Computed values

HSE06 hybrid DFT run on Ca2TaHfO6 [#146] (remark: doubtful: it includes the strain energy of another functional's geometry) finished: formation energy = -3.11 eV/atom